rhombohedral lanthanum aluminum oxide [R3̄c, #167], N–Ca defect pair (N_O–Ca_La)
functional: HSE06
binding energy of the complex (Fermi energy at mid-gap, > 0 is attractive): -0.21 eV
binding energy of the complex (Fermi energy at the conduction band edge, > 0 is attractive): -0.21 eV